| formula | space group | functional | lowest Γ-point phonon frequency excluding acoustic modes (imaginary reported as negative) [cm-1] |
|---|---|---|---|
| LuBiO2I2 | P4mm | r2SCAN+D3(BJ) | 46.00 |
| Fe6Ga2C | P4/mmm | r2SCAN meta-GGA | 123.1 |